Calculated properties

TASK on r²SCAN geometries run on silicon-doped germanium (Fd-3m) with a substitutional dopant concentration of 6.8×10²⁰ cm⁻³ (1.56 at.%), neutral dopants arranged periodically, fixed undoped r2SCAN cell, without spin-orbit interaction, Ec evaluated at L (remark: not checked against measurements) finished: cell volume times rms matrix element of the dopant potential between conduction states separated by 0.96 Å⁻¹ and lying 0.02 eV from the band edge = 23 eV Å³
ωB97M-V/C-PCM//B3LYP-D4 run on aqueous HF + HCl etch step that breaks the Si-O bond of the SiO2 model cluster Si(OSiH3)2(OH)-OSiH3, explicit solvation by 3 extra waters, 1 molar etchant in preassociated form, associative channel (remark: this method missed its lab check) finished: largest free energy barrier at 25 °C measured from the reactants or any preceding minimum = 68.8 kJ mol⁻¹, log₁₀(k_TST/s⁻¹) per bond (25 °C, [preassociated etchant] = 1 M) = 0.7
r²SCAN+rVV10 run on a-AlN, one Kr atom, single-cell bottleneck, center-to-nearest-atom distance 0.98 Å in the pristine glass, closest approach 2.46 Å between Kr and Al (remark: not checked against measurements; a learned potential made the glass; bonds of the glass change; a lower path may be missing) finished: Ea for permeation (highest transition state on the easiest route through the glass vs. the free gas) = 9.24 eV, overall diffusion barrier along the optimal minimum-energy path (MEP) through the glass, referenced to the lowest-energy site = 5.59 eV, ΔZPE (permeation barrier) = 0.02 eV
HSE06 on r²SCAN+rVV10 geometries run on layered hexagonal AlN co-doped with 6.25 cat% Zn and 2.08 cat% W, held flat, no applied stress, one SQS realization with cell contents Al44Zn3WN48 (remark: not checked against measurements) finished: energy difference from the wurtzite phase, E − E_wurtzite = 203.7 meV per formula unit
transition-state theory on ωB97M-V//r²SCAN+rVV10 run on methylated amorphous SiO2 (a model of SiOCH), with 2.8 Si-CH3 and 1.4 OH per nm², reaction O-H* + SiPh(OMe)3 → O-SiPh(OMe)2* + MeOH (SiPh(OMe)3 = trimethoxy(phenyl)silane), 1.45 nm² cell, gas at 10 Pa (remark: r2SCAN+rVV10 missed its lab check on sticking probabilities; one patch of a glass that a learned potential made; the slab may have a lower form) finished: Arrhenius Ea of the reaction from the adsorbed state at 250 °C = 1.31 eV, log k (base 10, k in s⁻¹) for the surface reaction from the adsorbed state at 250 °C = -1.3, log10 of the reverse rate constant in s⁻¹ at 250 °C = -1.4, decadic logarithm of the reaction probability per incident molecule at 250 °C = -10.3
LAK on r²SCAN geometries run on a-InZnO (In:Zn = 1:2), In atom (neighbours O at 2.10, 2.16, 2.20 and 2.37 Å; nearest metal Zn at 2.94 Å; 1.84 Å from the defect) with the most spin in its sphere at an O vacancy (charge +1; the missing O was bonded to 2 In and 2 Zn; nearest metals In at 1.8 Å, Zn at 2.0 Å, In at 2.6 Å, Zn at 3.0 Å and Zn at 3.0 Å) (remark: not checked against measurements; a learned potential made the glass; the isotropic part lacks core polarization; this form is never the stable one in HSE06) finished: ¹¹⁵In isotropic hyperfine coupling constant = 2796 MHz, smallest-magnitude principal value of the ¹¹⁵In hyperfine tensor = 2704 MHz, intermediate-magnitude principal value of the ¹¹⁵In hyperfine tensor = 2711 MHz, largest-magnitude eigenvalue of the In-115 hyperfine matrix = 2974 MHz
r²SCAN-D4//ωB97M-V run on the gas-phase reaction Si3H8 → Si2H6 + SiH2 (remark: the same calculation in ωB97M-V missed its lab check on main-group barriers; the saddle lies below the separated products) finished: enthalpy barrier at 298 K for one step = 165.0 kJ mol⁻¹
PBE0-D3(BJ)//ωB97X-D3(BJ) run on formation of the TiCl3⁺/I⁻ ion pair in electron collisions with free TiCl3I molecules (remark: not checked against measurements) finished: thermochemical threshold at 0 K = 8.38 eV
transition-state theory on r²SCAN+rVV10 (no better than guessing on published processes) run on clean (0001) surface of cobalt in comparison with amorphous SiO2 bearing 4.1 OH per square nanometer, initial uptake of tricarbonyl(trimethylenemethane)ruthenium after the inhibitor ethanol (100 Pa; a layer with a one-molecule gap in each cell wherever it stays), under 10 Pa of precursor (remark: this method missed its lab check on sticking probabilities; first steps on ideal surfaces, not a film's selectivity; one patch of a glass that a learned potential made; the reference surface relaxed to a lower form; the slab has a lower form; this approach missed its lab check on selectivity; uptake on Co(0001) is rough) finished: log10 of the uptake rate ratio of Co(0001) to SiO2 at 150 °C = -4.5
rev-vdW-DF2 run on Cr(CO)6 adsorbed on bare Mo(110), coverage 0.89 per nm², intact (remark: the same calculation in r2SCAN+rVV10 missed its lab check) finished: binding energy to the surface (negative if bound) = -4.49 eV
r²SCAN-D4/SMD//B3LYP-D4 with no outer waters run on the aqueous equilibrium [RuO(H2O)5]²⁺ + H2O2 ⇌ [Ru(HO2)(OH)(H2O)4]²⁺ + H2O, ligand, in any protonation state: peroxide (remark: not checked against measurements, and ωB97M-V/SMD's mean absolute error on binding constants is 8.1 log units) finished: logarithm of the equilibrium constant (log_10 K) at 25 °C = 7.6
HSE06 run on beta-silicon nitride [P6_3/m, no. 176], O–Al defect pair (O(i)–Al(Si)), charge 0, spin 1/2, about C1 symmetry, nucleus: N with 2 Si at 1.73 to 1.74 Å and 1 Al at 1.84 Å, 2.33 Å from the atom with the most spin finished: nitrogen-14 hyperfine interaction tensor eigenvalue closest to zero = 0.04 MHz, ¹⁴N principal hyperfine coupling constant (middle by magnitude) = -0.16 MHz, ¹⁴N HFC tensor principal value of greatest magnitude = 60.8 MHz, core-polarization correction to the ¹⁴N Fermi-contact hyperfine coupling = -20.1 MHz
r²SCAN + spin-orbit coupling + Boltzmann transport with a constant relaxation time run on Ga3Hf2 [Fdd2, no. 43], r²SCAN meta-GGA geometry, axes labelled b, a, c from longest to shortest (remark: the same calculation in r2SCAN missed its lab check on Hall coefficients for a constant mean free path) finished: ordinary Hall effect (OHE) coefficient in a weak a-axis magnetic field at 295 K (negative for electrons) = 2.42 ×10⁻¹⁰ m³/C, ordinary low-field Hall coefficient RH for B ∥ b at 295 K (negative for electrons) = 0.495 ×10⁻¹⁰ m³/C, 295 K low-field ordinary Hall coefficient (B along c, electrons negative, holes positive) = 5.69 ×10⁻¹⁰ m³/C, ordinary Hall effect (OHE) coefficient averaged over orientations at 295 K (weak field, negative for electrons) = 2.87 ×10⁻¹⁰ m³/C
PBEsol run on monoclinic (P21/c) HfO2 with Mg on 3.12% of the cation sites and compensating vacancies on 1.56% of the O sites, stress-free, one quasi-random Hf31MgO63 cell finished: mean static relative permittivity at constant strain = 17.9, lowest principal static κ at fixed strain = 14.9, intermediate principal static dielectric constant at constant strain = 18.6, largest eigenvalue of the static dielectric tensor at fixed strain = 20.3
optB86b-vdW on r²SCAN geometries run on TiB2 [P6/mmm], Cu migration by the vacancy mechanism, on Ti's site, paired with a vacancy of Ti (remark: the same calculation in r2SCAN missed its lab check; may not be converged with the cell's size; an upper bound) finished: extrinsic diffusion activation energy (fixed vacancy concentration) = 4.81 eV
r²SCAN run on amorphous phase of In-Ga-Zn-O with 2:2:1 cation stoichiometry, O atom (bonded to 1 In, 2 Ga and 1 Zn; to 1 In and 3 Ga without the defect; 2.85 Å from the defect) at interstitial H (charge +1; as a hydroxyl; nearest metals Zn at 2.5 Å, Zn at 2.6 Å, Ga at 2.7 Å, In at 2.7 Å and In at 2.9 Å) (remark: not checked against measurements; a learned potential made the glass; without the cell's charged background, about 0.2 eV higher per unit of positive charge; with the core hole its sign may differ) finished: initial-state O 1s core-level binding energy shift relative to the O average in the defect-free film = 0.00 eV, change in the atom's initial-state O 1s binding energy on introducing the defect = -0.30 eV
r²SCAN on HSE06 geometries run on zincite (zinc oxide), vacancy–Cu defect pair (V(Zn)–Cu(Zn)), charge +1, spin 2, about C1 symmetry, nucleus: Cu with 4 O at 1.82 to 1.94 Å, part of the defect and with the most spin (remark: transition-metal guests' couplings missed their lab check; the ground state is unsure; sensitive to the k-mesh; the orbital term is left out, and may be large) finished: anisotropic part (A∥ − A_iso)/2 of the ⁶³Cu hyperfine interaction = -12.7 MHz
LAK on r²SCAN geometries run on low-density a-InGaZnO4 (ρ = 4.75 g/cm³), Zn atom (bonded to 4 O and 1 H; to 4 O without the defect; 2.13 Å from the defect) at interstitial H (charge -1; as H on metal; nearest metals Zn at 1.6 Å, In at 2.1 Å, Zn at 2.1 Å, Ga at 3.0 Å and In at 3.2 Å) (remark: such values missed their lab check; a learned potential made the glass; usually not the lowest form at this charge) finished: ⁶⁷Zn quadrupolar coupling constant C_Q = 42.5 MHz
G0W0 from r²SCAN + r²SCAN relaxation energies run on Si2ON2 [Cmc21], interstitial Co (remark: a lower state may be missing; less sure for a partly filled d or f shell; a charge may not be stable; an unsure finite-size correction; the carriers may be the host's own; the host's gap may be too narrow; not converged with the cell's size; not checked against measurements) finished: (2-/3-) charge transition level above the VBM = 6.98 eV
transition-state theory on r²SCAN+rVV10 run on clean copper (111) surface, tricarbonyl(cycloheptatriene)molybdenum adsorbed, slab cell with a surface area of 0.88 nm² (remark: the adsorbed molecule has a nearly broken bond) finished: Arrhenius Ea for molecular desorption at 250 °C = 1.41 eV, base-10 logarithm of the Arrhenius A factor for non-dissociative desorption in s⁻¹ at 250 °C = 18.4, lg(k_des/s⁻¹), molecular desorption, T = 150 °C = 1.6, lg(k_des/s⁻¹), molecular desorption, T = 250 °C = 4.9, lg(k_des/s⁻¹), molecular desorption, T = 350 °C = 7.0, lg(k_des/s⁻¹), molecular desorption, T = 450 °C = 8.5
rev-vdW-DF2 run on SiBr on the Si/Ti-terminated C54 TiSi2(131) surface (a < b < c setting) (remark: some starts fell apart, so it may be short-lived) finished: adsorbate net charge from Bader charge analysis = -0.44 e, adsorbate-induced work function change, one adsorbate per 1.11 nm² = 0.19 eV, wavenumber of the stiffest harmonic adsorbate mode = 263 cm^-1
r²SCAN run on cobalt disilicide [Fm-3m, no. 225], Sn diffusion via vacancies, Si-site substitutional–vacancy pair, vacancy also on the Si site (remark: a structure wasn't relaxed in its final electronic state) finished: tin Bader net charge in the minimum-energy state = 0.48 e, m_Sn, lowest-energy state = 0.0 μ_B, ground-state relaxation volume = 2.2 Å3, shortest Sn–Co interatomic distance in the most stable configuration = 2.44 Å, shortest Sn–Si interatomic distance in the most stable configuration = 2.65 Å
r²SCAN+rVV10 run on adsorbate-free Rh(111), Cl atom (bonded to 3 Rh of the surface) of reacted WCl6 (split into Cl5W (on Rh) and Cl (on Rh)), adsorbate coverage of 1.01 per nm² (remark: other products may be lower) finished: shortest adsorbate–surface Cl–Rh distance = 2.42 Å, Cl-Rh bond length to surface (max) = 2.45 Å, height h above the top non-H atom of the adsorbate-free slab = 1.9 Å
r²SCAN run on theta-Al2O3 [C2/m], interstitial H next to interstitial H, charge 0, Cs symmetry, local vibrational mode: the highest of 5, mainly a stretch of H-H finished: isotope shift of the harmonic frequency on replacing both H atoms of the defect with D = -1290.9 cm^-1, harmonic H/D frequency ratio with both H atoms of the defect replaced by D = 1.413
rev-vdW-DF2 run on Mg in place of one Co atom 4.1 Å below the Al/Co-terminated CoAl(110) surface (remark: this method missed its lab check on pure metals) finished: Mg_Co defect formation energy (μ_Mg from solid Mg, μ_Co from ferromagnetic bulk Co) = 2.41 eV
HSE06+D3(BJ) run on an O dangling bond (backed by two Hf) with added H near the interface of amorphous HfO2 on monolayer WSe2, 1.5 Å into the amorphous HfO2 from interface 1 (remark: one site in one model) finished: net magnetic moment (spin only) in charge state 0 = 0.00 μ_B
B2GP-PLYP-D3(BJ)//ωB97X-D3(BJ) run on gaseous CH2NHMe, name: methylaminomethyl radical (remark: not checked against measurements) finished: ionization energy without geometry relaxation = 6.54 eV
optB88-vdW//rev-vdW-DF2 run on breakdown of WO(OH) already adsorbed on tungsten (110) into WO* and OH* (remark: this method puts whole depositions too far uphill) finished: ΔEr (each adsorbed species calculated separately) = 0.78 eV
r²SCAN run on rock-salt GaN with 18.8% Ge substitution and 6.25% compensating cation vacancies (both per cation site), no applied stress, one SQS realization with cell contents Ga36Ge9N48 (remark: the same calculation in r2SCAN+rVV10 missed its lab check) finished: energy difference from the wurtzite phase, E − E_wurtzite = 731.3 meV per formula unit
r²SCAN run on 2H-tungsten disulfide [P6_3/mmc, no. 194], vacancy–C defect pair (V(W)–C(S)), 2H phase, at the experimental lattice parameters, q = 0 (remark: such values missed their lab check, which had only other elements) finished: S 2p initial-state CLS (binding-energy scale, perfect-crystal reference) of one atom at a distance of 1.5 Å from the defect centre = 0.99 eV, S 2p initial-state CLS (binding-energy scale, perfect-crystal reference) of one atom at a distance of 2.2 Å from the defect centre = -0.27 eV, initial-state S 2p BE shift vs. pristine bulk (one atom at 2.5 Å from the defect center, lower-valued of 2 distinct environments there) = -0.95 eV, initial-state ΔEB(S 2p) w.r.t. perfect crystal (one atom at r = 2.5 Å from defect center, higher-valued of 2 site types at this r) = 1.02 eV, S 2p initial-state CLS (binding-energy scale, perfect-crystal reference) of one atom at a distance of 2.8 Å from the defect centre = 0.89 eV, mean initial-state W 4f binding energy shift of 2 atoms at 3.0 Å from the defect centre, relative to the pristine crystal = -0.32 eV
ωB97M-V//ωB97X-D3(BJ) run on the gas-phase dissociation TeF2 → TeF + F (remark: not checked against measurements) finished: bond strength (BDE, 0 K) = 3.62 eV
HSE06 run on amorphous quaternary In-Si-Zn-O oxide, In:Si:Zn = 3:1:2 by atom count (remark: a learned potential made the glass; not checked against measurements; this method's gaps are too narrow, to judge by measurements on In-Ga-Zn oxides; larger cells give narrower gaps) finished: theoretical bandgap with tail states included = 2.52 eV